Calculations on a neutral Al vacancy in GaAlN2 (space group P3m1) (under +0.5% of biaxial strain in the (0001) plane, 36-atom cell, from the pure elements) with SevenNet-l3i5 (machine-learned potential) yield an energy of formation of 9.42 eV.
With GGA-PBEsol, we obtain for NbCoO4 (110) (space group C2/m) (film thickness 10.8 Å) a surface energy per unit area of 1.03 J m-2.